DFT results

compound	space group	case	functional	remark	result
2H-MoSe2 (P63/mmc) with Te on 1% of the Se sites (3.2×10²⁰ cm⁻³)	-	bulk layered crystal, periodic array of neutral dopants, at the undoped r2SCAN+rVV10 lattice, no spin-orbit coupling	TASK on r2SCAN+rVV10 geometries	the same calculation in HSE06 missed its lab check	computed doping-induced change in the separation of the host-like conduction and valence band edges -0.009 eV
short-circuited Pt(111)/Hf0.5Zr0.5O2(111)/Pt(111) capacitor with the film in the ferroelectric Pca2_1 phase	-	6 cation planes thick, ordered alloy, fcc Pt strained to fit the film, abrupt single-domain model, polarization counted from cubic fluorite, with Al in place of all the outermost cations and 1/2 O removed for each outermost cation at its top interface, polarized toward the top interface	RPBE on r2SCAN+rVV10 geometries	not checked against measurements; an electrode reconstructed; an electrode reconstructed in the reference capacitor	change in conduction band offset at the top electrode relative to the stoichiometric interface 0.48 eV
Mo(110)-(2×1)-O surface, 0.5 ML O in threefold hollows	-	band of the rock of CH3 bonded to N (the highest in wavenumber of 4 such; one mode per cell) at the reacting site after the step SiMe3(NMe2) → SiMe3* + NMe2*, 1.1 nm² cell	r2SCAN+rVV10	the product may have lower forms	contribution of the assigned motion to the band 74 %
H interstitial in an amorphous Sn-Zn mixed oxide (Sn:Zn = 1:1 by moles of metal)	-	155-atom sample no. 3, Fermi level at the conduction band minimum, against ½H2	HISS	a learned potential made the glass; the activation energy is too high, to judge by measurements on In-Ga-Zn oxides	combined formation (lowest) and long-range migration energy, E_f + Eb, in the +1 charge state 0.48 eV
(10-10) face of beta-Si3N4 bearing 4.5 NH2 and 4.5 NH species per square nanometre	-	Cl atom (bonded to Zr; accepting an H bond from N; one of 2 alike) of intact adsorbed ZrCl4, coverage 0.76 per nm²	r2SCAN on r2SCAN+rVV10 geometries	-	Bader charge on Cl in the ground state -0.68 e; final-state Bader charge of Cl, including the core-hole charge 0.04 e; adsorbate Bader electron gain in the core-hole state (overstates charge transfer) 0.14
amorphous multicomponent oxide with In, Ga and Zn cations in a mole ratio of 3:1:1	-	Zn atom (neighbours O at 2.00, 2.02, 2.05 and 2.11 Å; H at 1.72 Å; nearest metal In at 2.81 Å; 1.72 Å from the defect) at interstitial H (charge -1; as H on metal; nearest metals Zn at 1.7 Å, In at 1.8 Å, Zn at 2.8 Å, Ga at 3.1 Å and In at 3.2 Å)	HSE06 ΔSCF on r2SCAN geometries	not checked against measurements; a learned potential made the glass; usually not the lowest form at this charge; without the cell's charged background, about 0.2 eV higher per unit of positive charge	Zn 2p core-level binding energy shift relative to the Zn average in the defect-free film 0.08 eV
ScF3(100) at its fivefold site	-	reaction Sc(SCH3)* + F* + CH3SH(g) → Sc(SCH3)2* + HF(g) at a top Sc atom (originally bonded to 5 F), 1.62 nm² cell	r2SCAN+rVV10	not checked against measurements; a state may be metastable; includes a rearrangement of the surface	reaction energy ΔE for taking up the ligand 0.76 eV
ZnO	-	Cu-Li pair (Cu_Zn–Li_i), charge +1, C1 symmetry, local vibrational mode: the 2nd highest of 2, mostly of atoms other than the defect's Li, in a phonon gap	HSE06 at r2SCAN's lattice	its lab check passed, but had no case like this	harmonic vibrational wavenumber 319 cm^-1
ferroelectric orthorhombic HfO2	-	Al incorporated on the Hf sublattice (AlHf), net spin 1 μB at charge 0 and 0 μB at charge -1	HISS	the same atoms are lower as another defect; such values missed their lab check	lattice relaxation energy in charge state 0, starting from the relaxed structure of charge state -1 1.55 eV; Huang–Rhys factor S for relaxation in charge state 0 from the geometry of charge state -1 48; effective phonon frequency ħΩ for charge state 0 in the 0/-1 configuration coordinate diagram 28 meV; lattice relaxation energy in charge state -1, starting from the relaxed structure of charge state 0 1.62 eV; Huang–Rhys factor S for relaxation in charge state -1 from the geometry of charge state 0 47; effective phonon frequency ħΩ for charge state -1 in the 0/-1 configuration coordinate diagram 31 meV
the gas-phase protolysis NbF4I + HI → NbF3I2 + HF	-	-	ωB97M-V//ωB97X-D3(BJ)	-	Eckart transmission coefficient for the highest-energy transition state at 100 °C 1.2; Eckart transmission coefficient for the highest-energy transition state at 200 °C 1.1; Eckart transmission coefficient for the highest-energy transition state at 300 °C 1.1; Eckart transmission coefficient for the highest-energy transition state at 400 °C 1.1
a free-standing (-111) film of 6 cation layers cut from monoclinic (P21/c) HfO2	-	bare, doped with 2 Y for Hf and 1 O vacancy per 44 Å² cell, dopants in the outermost cation layer	r2SCAN+rVV10	not checked against measurements	dopant formation energy with bixbyite Y2O3 as source and monoclinic HfO2 as sink -0.417 eV per Y; change in the vacuum level difference across the slab relative to the undoped slab (surface closer to the dopants minus surface farther away) -1.14 eV
α-Al2O3	R-3c	Ge on Al's site next to Hf on Al's site, charge +1, spin 1/2, about C3 symmetry, nucleus: Al with 6 O at 1.81 to 2.03 Å, 3.77 Å from the atom with the most spin, mean of 3 alike	r2SCAN on HSE06 geometries	this charge is never the stable one	²⁷Al nuclear quadrupole coupling constant (NQCC) 3.50 MHz; ∫(ρ↑ − ρ↓) dV over the atom's Voronoi cell 0.003 electrons
Ir(111)/double-layer graphene coincidence interface containing P	-	one solute atom per 0.83 nm², matched at 13:16 surface cells, rotated by 13.9°, graphene strained by -0.5% and -0.5%	RPBE+D4	the same calculation in r2SCAN missed its lab check; an idealized interface, with no sites tried inside the graphene; its dispersion energy is unsure; its electronic state is unsure	Rice-Wang strengthening energy per solute atom (negative if embrittling) with the solute on the graphene fracture surface 4.80 eV
AlOs	Pm-3m	Au solute, rich limits set by the pure elements or spontaneous vacancies, ignoring other compounds	RPBE on r2SCAN geometries	the same calculation in r2SCAN missed its lab check; this route is in doubt	equilibrium activation energy for diffusion by the Os vacancy mechanism, relative to its most stable site (Os-rich limit) 3.96 eV; equilibrium Ea for Al-vacancy-assisted diffusion from the ground-state site, Os-rich 7.61 eV; equilibrium Ea for Os-vacancy-assisted diffusion from the ground-state site, Al-rich 3.23 eV; equilibrium activation energy for diffusion by the Al vacancy mechanism, relative to its most stable site (Al-rich limit) 9.78 eV
amorphous HfO2 film on amorphous InGa3Zn2O8	-	O atom (bonded to 1 H at 0.97 Å and 1 In at 2.09 Å with an angle of 106°; bonded to the added H; 2.6 Å into the amorphous InGa3Zn2O8 from the interface) at a Ga vacancy with added 3 H (charge 0; 2.5 Å into the amorphous InGa3Zn2O8 from the interface) in a stack	HSE06	one small model of the interface	net charge on O from ground-state IAO population analysis -0.80 e
monolayer SiS in the SnS structure	-	relaxed from a polar start	HSE06 on r2SCAN+rVV10 geometries	not checked against measurements; another form is lower than the polar one	in-plane P_2D 646 pC/m; effective charge per metal atom averaged over the polar displacement 3.8 e
HfZrO4	P-1	Ce on Hf's site, an ordered alloy, with the pure elements as reservoirs	HSE06	a hybrid suits this metal reservoir poorly; not checked against measurements	defect formation energy at mid-gap 0.53 eV; lowest-formation-energy charge state at midgap 0.00 e; charge-state 0 formation energy (EF at the VB maximum) 0.53 eV; charge-state -1 formation energy (EF at the VB maximum) 4.10 eV
Pca2₁ ZrO2 with 12.5% Sc on cation sites, compensated by vacancies on 3.12% of O sites	-	(001) film at 0% biaxial strain, one quasi-random Zr28Sc4O62 cell, single domain, axis 1 the long one and 3 along the polarization as counted from fluorite	LDA	not checked against measurements; the polar phase is strongly distorted	piezoelectric stress coefficient e31 4.02 C/m²; piezoelectric stress coefficient e32 -1.13 C/m²; piezoelectric stress coefficient e15 0.40 C/m²; piezoelectric stress coefficient e24 1.28 C/m²
bare Ru(0001)	-	surface Ru atom (bonded to 9 Ru, and to Cl of the adsorbate; level with the adsorbate-free surface's top heavy atom; one of 2 alike) beside intact adsorbed SiMe2Cl2, coverage 0.99 per nm²	RPBE ΔSCF on r2SCAN+rVV10 geometries	its lab check passed, but had no case like this; at best metastable, as a reacted form is lower	Ru 3d5/2 BE (vs. EF, one-point calibration to experiment) 279.69 eV; Ru 3d5/2 core-level shift with respect to the substrate line -0.30 eV
the product complex of the gas-phase ligand exchange AlF3 + Al(N(CH3)2)3 → Al(N(CH3)2)F2 + Al(N(CH3)2)2F	-	singlet	ωB97X-D3(BJ)	-	d(Al–F) for the bond broken by the reaction 3.93 angstrom; Mayer bond order of the Al–F bond broken in the reaction 0.00; d(Al–N) for the bond broken by the reaction 1.96 angstrom; Mayer bond order of the Al–N bond broken in the reaction 0.66; aluminum–nitrogen distance for the bond that the reaction forms 1.91 angstrom; Al-N Mayer bond order (bond formed by the reaction) 0.71
reaction Co(EtCp)* + O* → Co(cyclo[C(CHCH3)CHCHCHCH])* + OH* on Co(0001)	-	-	harmonic transition-state theory on optB88-vdW//rev-vdW-DF2	the same calculation in rev-vdW-DF2 missed its lab check on barriers; an adsorbate's ring lies on the surface, and has nearly left its metal	log10(k_rev/s⁻¹) at 300 °C, per site at unit coverages 9.4
Cu(110) (clean surface)	-	ordered monolayer of the carboxylic acid C13H26O2 (R-COOH → RCOO* + ½ H2, R = dodecyl), 4.46 molecules per nm², 2 per cell	BEEF-vdW on rev-vdW-DF2 geometries	this kind of calculation missed its lab check; such changes were mostly too negative; a thicker slab binds a little more weakly	ΔWF upon coating -0.30 eV
reactant complex of the gas-phase oxidative addition Cu(acac) + NH3 → CuH(acac)(NH2)	-	singlet; acac: acetylacetonate	ωB97M-V//ωB97X-D3(BJ)	not checked against measurements	enthalpy minus the summed enthalpies of the isolated reactants, all at 298 K -107.7 kJ/mol
transition state of the gas-phase protolysis Sn(N(CH3)2)4 + CH3OH → Sn(N(CH3)2)3(CH3O) + HN(CH3)2	-	singlet path	ωB97X-D3(BJ)	-	imag. freq. (abs. value) 973 cm^-1; Hirshfeld group charge Q of the atoms originating from the first reactant 0.10 e
amorphous Ga-Zn oxide (Ga:Zn = 1:2)	-	Zn atom (bonded to 4 O; to 3 O without the defect; 3.29 Å from the defect) at an O vacancy (charge +2; the missing O was bonded to 3 Zn; nearest metals Zn at 2.1 Å, Zn at 2.7 Å, Zn at 2.7 Å, Ga at 3.2 Å and Zn at 3.3 Å)	HSE06 on r2SCAN geometries	such values missed their lab check; a learned potential made the glass; includes a lasting rearrangement of the glass	⁶⁷Zn quadrupole coupling constant (C_Q) 30.3 MHz
gas-phase reaction Mo(CO)5(PH3) → Mo(CO)4(PH3) + CO	-	-	a collision-limit estimate on PBE0-D3(BJ)	not checked against measurements	log10 k∞ (s⁻¹), upper bound, 200 °C -1.0; log10 k∞ (s⁻¹), upper bound, 300 °C 2.4; log10 k∞ (s⁻¹), upper bound, 400 °C 4.7
Re-for-W substitution in amorphous W36Si14N50	-	mean over sites	RPBE on r2SCAN geometries	not checked against measurements; a learned potential made the glass; the electronic state varies in some hops; sites were chosen for an easy hop of the host's atom	migration energy for exchange with a neighbouring W vacancy 1.43 eV
rutile SnO2	-	Mo incorporated on the Sn sublattice (MoSn), charge +1, spin 1/2, about D2h symmetry, nucleus: Mo with 6 O at 1.94 to 1.99 Å, part of the defect and with the most spin	DD-PBE0 on HSE06 geometries	-	∫(ρ↑ − ρ↓) dV over the atom's Voronoi cell 0.829 electrons
Pca2₁ ZrO2 with 6.25% Ga on cation sites, compensated by vacancies on 1.56% of O sites	-	(111) film at -1% biaxial strain, one quasi-random Zr30Ga2O63 cell, lowest unconstrained path found for polarization reversal in 32 formula units	r2SCAN+rVV10	the polar phase is strongly distorted	volume per cation site (TS) 33.80 Å3; computed Eg (at the transition state) 4.00 eV
Pt(111) (clean surface)	-	ordered monolayer of the amine C8H19N (R-NH2 → RNH2*, R = octyl), 5 molecules per nm², 1 per cell	rev-vdW-DF2	this kind of calculation missed its lab check	d_SAM (top uncoated-surface atom to top adsorbate atom, excl. H) 11.0 angstrom
Si on C's site near the interface of nitrided SiO2 on the polar faces of 4H-SiC	-	0.4 Å into the 4H-SiC from interface 2, the C face, (000-1), of 4H-SiC against nitrided SiO2, at a site bonded to 1 O + 3 Si	HISS	one site in one model; includes a wider rearrangement of the stack; not converged with the cell's size; the same calculation in HSE06 missed its lab check	ε(+2/+1) − E_VBM, 4H-SiC 0.04 eV
reaction Mo((CH3)3CN)2(N(CH3)2)2* → Mo((CH3)3CN)(N(CH3)2)2* + (CH3)3CN* on Si-terminated tetragonal MoSi2(112) precovered with 4.8 CH3 per nm²	-	1.65 nm² cell	r2SCAN+rVV10//rev-vdW-DF2	the same calculation in rev-vdW-DF2 missed its lab check on clean surfaces' barriers; the surface itself rearranges; the layer rearranges into a higher form than its reference, and a lower one may exist; getting through the layer probably has a higher barrier; no saddle, and the path may rise further	E_max(proposed path) − E(adsorbed reactant) 3.61 eV; E_max of the proposed path vs. gas-phase reactant 2.94 eV